{"compound": "Cu substituting for Al at the asymmetric 31° grain boundary (-5 -3 4)/(-3 2 1) in θ-CuAl2", "system": "lowest-energy configuration found, 1.81 antisites/nm²", "method": "LAK + Landauer transport", "remark": "the same calculation in r2SCAN missed its lab check on pure metals' clean boundaries", "specific resistance [fΩ m²]": 1.08, "mean electron reflection probability (incident from the (-5 -3 4) grain) [%]": 50.8, "mean electron reflection probability (incident from the (-3 2 1) grain) [%]": 49.3, "Landauer conductance per area [×10¹⁵ S/m²]": 0.4638}
{"compound": "the Σ21 (111) twist grain boundary in fcc Au", "method": "PBEsol + spin-orbit coupling + Landauer transport", "remark": "the same calculation in r2SCAN missed its lab check", "specific resistance [fΩ m²]": 0.165, "mean electron reflection probability [%]": 12.2, "Landauer conductance per area [×10¹⁵ S/m²]": 0.7357}
{"compound": "the fcc Cu(001) / hcp Ru(10-10) junction", "system": "listed from the bottom up, matched at 11:6 surface cells, strained by up to 1.8%, each crystal's close-packed rows turned from the last one's by 18°", "method": "PBEsol + Landauer transport", "remark": "the same calculation in r2SCAN missed its lab check; an idealized interface", "specific resistance [fΩ m²]": 0.903, "mean electron reflection probability (incident from the lower Cu) [%]": 47.4, "mean electron reflection probability (incident from the upper Ru) [%]": 58.4, "Landauer conductance per area [×10¹⁵ S/m²]": 0.5859}
{"compound": "asymmetric 27.8° grain boundary (2 -8 7)/(-10 4 1) (Σ13) in L12 Al3Sc", "method": "PBEsol + Landauer transport", "remark": "the same calculation in r2SCAN missed its lab check on pure metals' clean boundaries", "specific resistance [fΩ m²]": 1.76, "mean electron reflection probability (incident from the (2 -8 7) grain) [%]": 49.8, "mean electron reflection probability (incident from the (-10 4 1) grain) [%]": 50.8, "Landauer conductance per area [×10¹⁵ S/m²]": 0.2857}
{"compound": "asymmetric 22.6° grain boundary (13 -11 3)/(7 13 -9) (Σ13) in fcc Ir", "method": "PBEsol + spin-orbit coupling + Landauer transport", "remark": "the same calculation in r2SCAN missed its lab check", "specific resistance [fΩ m²]": 0.586, "mean electron reflection probability (incident from the (13 -11 3) grain) [%]": 53.1, "mean electron reflection probability (incident from the (7 13 -9) grain) [%]": 52.1, "Landauer conductance per area [×10¹⁵ S/m²]": 0.8980}
{"compound": "the CsCl-type RuAl(110) / about 10 Å of melt-quenched Ta3SiN2 / CsCl-type RuAl(110) junction", "system": "mean of 3 small samples, listed from the bottom up, close-packed rows parallel", "method": "r2SCAN + Landauer transport", "remark": "this method missed its lab check on sharp joins of pure metals; a learned potential made the glass; it has moments that may be an artifact", "specific resistance [fΩ m²]": 4.24}
{"compound": "Σ17 (410)[001] symmetric tilt grain boundary in rock-salt TiN", "method": "r2SCAN + Landauer transport", "remark": "this method missed its lab check on pure metals' clean boundaries; may not be converged", "specific resistance [fΩ m²]": 2.72, "mean electron reflection probability [%]": 76.1, "Landauer conductance per area [×10¹⁵ S/m²]": 0.2796}
{"compound": "Mo-terminated A15 Mo3Al(001) / 2.7 O atoms per nm² / AlMo2-terminated A15 Mo3Al(001) junction", "system": "bottom-to-top order, close-packed directions parallel", "method": "LAK + Landauer transport", "remark": "the same calculation in r2SCAN missed its lab check on sharp joins of pure metals; an idealized interface", "specific resistance [fΩ m²]": 1.29, "mean electron reflection probability [%]": 42.9, "Landauer conductance per area [×10¹⁵ S/m²]": 0.3318}
{"compound": "fcc Al(111) – a-TiN – fcc Al(111) junction, a-TiN melt-quenched and about 10 Å thick", "system": "E_min of 3 small samples, layers bottom to top, close-packed rows parallel, leads mutually aligned", "method": "PBEsol + Landauer transport", "remark": "the same calculation in r2SCAN missed its lab check on sharp joins of pure metals; a learned potential made the glass; the film has reacted with the leads", "specific resistance [fΩ m²]": 3.50, "mean electron reflection probability [%]": 83.8, "Landauer conductance per area [×10¹⁵ S/m²]": 0.2396}
{"compound": "the Σ3 (111)[1-10] symmetric tilt grain boundary in rock-salt TaC", "method": "PBEsol + Landauer transport", "remark": "the same calculation in r2SCAN missed its lab check on pure metals' clean boundaries", "specific resistance [fΩ m²]": 0.783, "mean electron reflection probability [%]": 47.1, "Landauer conductance per area [×10¹⁵ S/m²]": 0.6018}
{"compound": "the Σ25 (534)[11-2] symmetric tilt grain boundary in CsCl-type NiAl", "method": "LAK + Landauer transport", "remark": "the same calculation in r2SCAN missed its lab check on pure metals' clean boundaries", "specific resistance [fΩ m²]": 0.582, "mean electron reflection probability [%]": 38.3, "Landauer conductance per area [×10¹⁵ S/m²]": 0.6578}
{"compound": "fcc Rh(111) / one sheet of graphene / fcc Rh(111) junction", "system": "listed from the bottom up, matched at 13:16:13 surface cells, strained by up to 0.8%, each crystal's close-packed rows turned from the last one's by 14° then 14°, the two leads aligned, taking the sheet's zigzag rows", "method": "PBEsol + Landauer transport", "remark": "the same calculation in r2SCAN missed its lab check on sharp joins of pure metals; an idealized interface; a layer is distorted or partly rebuilt", "specific resistance [fΩ m²]": 1.44, "mean electron reflection probability [%]": 75.9, "Landauer conductance per area [×10¹⁵ S/m²]": 0.5276}
{"compound": "the Σ11 (110) twist grain boundary in fcc Al", "method": "LAK + Landauer transport", "remark": "the same calculation in r2SCAN missed its lab check", "specific resistance [fΩ m²]": 0.449, "mean electron reflection probability [%]": 37.6, "Landauer conductance per area [×10¹⁵ S/m²]": 0.8359}
{"compound": "fcc Ir(111) / one sheet of h-BN / fcc Ir(111) junction", "system": "listed from the bottom up, matched at 13:16:13 surface cells, strained by up to 1.2%, each crystal's close-packed rows turned from the last one's by 14° then 14°, the two leads twinned, taking the sheet's zigzag rows", "method": "PBEsol + spin-orbit coupling + Landauer transport", "remark": "the same calculation in r2SCAN missed its lab check on sharp joins of pure metals; an idealized interface", "specific resistance [fΩ m²]": 5.88, "mean electron reflection probability [%]": 91.3, "Landauer conductance per area [×10¹⁵ S/m²]": 0.1552}
{"compound": "Σ57 (445)[1-10] symmetric tilt grain boundary in bcc Mo", "method": "LAK + Landauer transport", "remark": "the same calculation in r2SCAN missed its lab check", "specific resistance [fΩ m²]": 0.782, "mean electron reflection probability [%]": 47.6, "Landauer conductance per area [×10¹⁵ S/m²]": 0.6084}
{"compound": "the MnP-type NiSi(010) / one sheet of graphene / MnP-type NiSi(010) junction", "system": "listed from the bottom up, matched at 3:16:3 surface cells, strained by up to 1.9%, each crystal's close-packed rows turned from the last one's by 10° then 10°, taking the sheet's zigzag rows", "method": "PBEsol + Landauer transport", "remark": "the same calculation in r2SCAN missed its lab check on sharp joins of pure metals; an idealized interface; may not be converged; a lower structure may exist", "specific resistance [fΩ m²]": 4.20, "mean electron reflection probability [%]": 70.5, "Landauer conductance per area [×10¹⁵ S/m²]": 0.1680}
{"compound": "Σ31 (651)[-111] symmetric tilt grain boundary in CsCl-type IrAl", "method": "r2SCAN + Landauer transport", "remark": "this method missed its lab check on pure metals' clean boundaries; may not be converged", "specific resistance [fΩ m²]": 6.47, "mean electron reflection probability [%]": 66.7, "Landauer conductance per area [×10¹⁵ S/m²]": 0.1032}
{"compound": "the fcc Cu(001) / Al-terminated CsCl-type NiAl(001) junction", "system": "listed from the bottom up, matched at 5:4 surface cells, strained by up to 0.7%, each crystal's close-packed rows turned from the last one's by 27°", "method": "PBEsol + Landauer transport", "remark": "the same calculation in r2SCAN missed its lab check on sharp joins of pure metals; an idealized interface", "specific resistance [fΩ m²]": 0.586, "mean electron reflection probability (incident from the lower Cu) [%]": 41.2, "mean electron reflection probability (incident from the upper NiAl) [%]": 34.9, "Landauer conductance per area [×10¹⁵ S/m²]": 0.6494}
{"compound": "bcc Mo(110) / 7 atomic planes of N-terminated rock-salt TiN(111) / fcc Cu(111) junction", "system": "stacking sequence from the bottom, 10:9:12 surface-cell match, coherency strain at most 1.9%, relative azimuthal rotation of close-packed rows between neighbours 0° then 29°", "method": "LAK + Landauer transport", "remark": "the same calculation in r2SCAN missed its lab check on sharp joins of pure metals; an idealized interface", "specific resistance [fΩ m²]": 5.82, "mean electron reflection probability (incident from the lower Mo) [%]": 86.8, "mean electron reflection probability (incident from the upper Cu) [%]": 86.6, "Landauer conductance per area [×10¹⁵ S/m²]": 0.1490}
{"compound": "the fcc Cu(111) / about 10 Å of melt-quenched Ti3SiN4 / fcc Cu(111) junction", "system": "mean of 3 small samples, listed from the bottom up, close-packed rows parallel, the two leads aligned", "method": "r2SCAN + Landauer transport", "remark": "this method missed its lab check on sharp joins of pure metals; a learned potential made the glass", "specific resistance [fΩ m²]": 5.39}
{"compound": "bcc W(001)/N/bcc W(001) junction with 8.3 N atoms per nm²", "system": "bottom-to-top order, close-packed directions parallel", "method": "PBEsol + spin-orbit coupling + Landauer transport", "remark": "the same calculation in r2SCAN missed its lab check on sharp joins of pure metals; an idealized interface", "specific resistance [fΩ m²]": 1.40, "mean electron reflection probability [%]": 53.5, "Landauer conductance per area [×10¹⁵ S/m²]": 0.3814}
{"compound": "the asymmetric 22.6° grain boundary (13 -11 3)/(7 13 -9) (Σ13) in fluorite NiSi2", "method": "PBEsol + Landauer transport", "remark": "the same calculation in r2SCAN missed its lab check on pure metals' clean boundaries; a form of nearly equal energy has another resistance", "specific resistance [fΩ m²]": 2.39, "mean electron reflection probability (incident from the (13 -11 3) grain) [%]": 58.1, "mean electron reflection probability (incident from the (7 13 -9) grain) [%]": 59.7, "Landauer conductance per area [×10¹⁵ S/m²]": 0.2469}
{"compound": "(111)-oriented fcc Rh/fcc Ir bimetallic interface", "system": "the lowest in energy of 3 small samples, listed from the bottom up, strained by up to 0.6%, close-packed rows parallel, with about 25% of the atoms exchanged at random between the two interfacial planes", "method": "PBEsol + spin-orbit coupling + Landauer transport", "remark": "the same calculation in r2SCAN missed its lab check on sharp joins of pure metals; the mixing is imposed, and needn't be stable", "specific resistance [fΩ m²]": 0.0830, "mean electron reflection probability (incident from the lower Rh) [%]": 20.2, "mean electron reflection probability (incident from the upper Ir) [%]": 7.87, "Landauer conductance per area [×10¹⁵ S/m²]": 1.692}
{"compound": "trilayer of hcp Ru(0001), an N-terminated B1 TiN(111) film 11 atomic planes thick, and hcp Ru(0001), listed bottom to top", "system": "stacking sequence from the bottom, 9:7:9 surface-cell match, coherency strain at most 1.6%, relative azimuthal rotation of close-packed rows between neighbours 19° then 19°", "method": "PBEsol + Landauer transport", "remark": "the same calculation in r2SCAN missed its lab check on sharp joins of pure metals; an idealized interface", "specific resistance [fΩ m²]": 2.03, "mean electron reflection probability [%]": 77.5, "Landauer conductance per area [×10¹⁵ S/m²]": 0.3824}
{"compound": "Σ13 (31-40)[0001] symmetric tilt grain boundary in hcp Re", "method": "r2SCAN + Landauer transport", "remark": "this method missed its lab check", "specific resistance [fΩ m²]": 1.75, "mean electron reflection probability [%]": 66.1, "Landauer conductance per area [×10¹⁵ S/m²]": 0.3770}
{"compound": "hcp Ru(0001) / 7 atomic planes of N-terminated rock-salt TiN(111) / bcc Mo(110) junction", "system": "stacking sequence from the bottom, 15:12:14 surface-cell match, coherency strain at most 3.8%, relative azimuthal rotation of close-packed rows between neighbours 19° then 0°", "method": "LAK + Landauer transport", "remark": "the same calculation in r2SCAN missed its lab check on sharp joins of pure metals; an idealized interface", "specific resistance [fΩ m²]": 2.81, "mean electron reflection probability (incident from the lower Ru) [%]": 83.3, "mean electron reflection probability (incident from the upper Mo) [%]": 75.5, "Landauer conductance per area [×10¹⁵ S/m²]": 0.2826}
{"compound": "Ru(0001)/a-W2N/Ru(0001) sandwich with a roughly 10 Å melt-quenched W2N layer between hcp Ru electrodes", "system": "lowest total energy among 3 small samples, stack order bottom → top, close-packed rows aligned parallel", "method": "PBEsol + Landauer transport", "remark": "the same calculation in r2SCAN missed its lab check on sharp joins of pure metals; a learned potential made the glass", "specific resistance [fΩ m²]": 2.76, "mean electron reflection probability [%]": 82.3, "Landauer conductance per area [×10¹⁵ S/m²]": 0.2981}
{"compound": "Σ13 (31-40)[0001] symmetric tilt grain boundary in hcp Zr", "method": "r2SCAN + Landauer transport", "remark": "this method missed its lab check; may depend on the cell's size", "specific resistance [fΩ m²]": 2.72, "mean electron reflection probability [%]": 56.7, "Landauer conductance per area [×10¹⁵ S/m²]": 0.2086}
{"compound": "96° (1 1 -3)/(-1 2 0) asymmetric grain boundary in C54-TiSi2", "system": "with a the shortest axis and c the longest", "method": "LAK + Landauer transport", "remark": "the same calculation in r2SCAN missed its lab check on pure metals' clean boundaries; a lower structure may exist", "specific resistance [fΩ m²]": 2.29, "mean electron reflection probability (incident from the (1 1 -3) grain) [%]": 57.4, "mean electron reflection probability (incident from the (-1 2 0) grain) [%]": 60.2, "Landauer conductance per area [×10¹⁵ S/m²]": 0.2561}
{"compound": "CsCl-type NiAl(110) / about 10 Å of melt-quenched Ta2N / CsCl-type NiAl(110) junction", "system": "lowest total energy among 3 small samples, stack order bottom → top, close-packed rows aligned parallel", "method": "PBEsol + Landauer transport", "remark": "the same calculation in r2SCAN missed its lab check on sharp joins of pure metals; a learned potential made the glass; the film is partly ordered", "specific resistance [fΩ m²]": 3.21, "mean electron reflection probability [%]": 77.0, "Landauer conductance per area [×10¹⁵ S/m²]": 0.2402}
{"compound": "Σ75 (3 -4 0)/(2 -11 10) asymmetric GB (52.2°) of CsCl-type RuAl with Al occupying Ru sites", "system": "lowest-energy configuration found, 1.5 antisites/nm²", "method": "PBEsol + Landauer transport", "remark": "the same calculation in r2SCAN missed its lab check on pure metals' clean boundaries", "specific resistance [fΩ m²]": 1.45, "mean electron reflection probability (incident from the (3 -4 0) grain) [%]": 66.3, "mean electron reflection probability (incident from the (2 -11 10) grain) [%]": 66.5, "Landauer conductance per area [×10¹⁵ S/m²]": 0.4582}
{"compound": "the (102)[010] symmetric tilt grain boundary in C11b WSi2", "method": "PBEsol + spin-orbit coupling + Landauer transport", "remark": "the same calculation in r2SCAN missed its lab check on pure metals' clean boundaries; a lower structure may exist; sensitive to the cell, as the crystal has few channels", "specific resistance [fΩ m²]": 8.49, "mean electron reflection probability [%]": 58.0, "Landauer conductance per area [×10¹⁵ S/m²]": 0.06832}